Computed values

B20 CoSi, substitutional Al on the Si site, 6.25% Al / PBEsol / length of lattice vector a: 4.408 angstrom / mean distance between the dopant and its 13 nearest neighbours: 2.550 angstrom / ΔV/V (per-atom volumes): 0.650 %
FePtPd₂Ni₂ [#5] / MACE-MPA-0 (machine-learned potential) / Voigt–Reuss–Hill shear modulus: 78.93 GPa / modulus of elasticity (Hill average): 208.0 GPa / ν (Hill average): 0.318 / vL (polycrystal): 5.016 km s⁻¹ / polycrystalline transverse sound velocity: 2.594 km s⁻¹ / elastic Debye temperature θD: 361.2 K
SnGeBi₄Te₈ [#12], nanosheet, 1 layer / rev-vdW-DF2 / CBM depth below vacuum: 4.45 eV
HfN(10-10) surface [#194], 5.4 Å film / RPBE (remark: doubtful: it includes the strain energy of another functional's geometry) / specific surface energy: 2.01 J/m^2
beta-GaS [P63/mmc], sheet, 2 layers / r2SCAN+D3(BJ) / CBM depth below vacuum: 3.87 eV
BaSrZnTeO₆ [#216] / revPBE / directionally averaged hole effective mass (harmonic mean): 1.166 m0
ordered GaP₀.₅Sb₀.₅ [#156] / PBEsol / V/N: 24.1 Å³ per atom
ordered PtS₀.₂₅Se₁.₇₅ [#6] / r2SCAN+D3(BJ) / length of lattice vector a: 5.221 angstrom / cell length b: 7.413 angstrom / c lattice constant: 6.421 angstrom / ρ_calc: 9.123 g/cm^3 / average nearest-neighbor distance ⟨dNN⟩: 2.475 angstrom / lattice angle β of the conventional cell: 90.04 °
Rh2CoNi2Al5 [C2/m] / PBEsol / shortest interatomic distance: 2.445 angstrom
NiSi₂(110) surface [#225], 15.2 Å film / r²SCAN / specific surface energy: 1.21 J/m^2
GeSi5N8 [Pm], O substituting for N (site 7 of 8), 1 in 16 / PBEsol / calculated widest gap in the density of states around EF: 3.482 eV / calculated HOMO-LUMO energy gap ΔEHL: 0.000 eV
InCu₃O₂ [#166] / WC / bulk elastic modulus: 66 GPa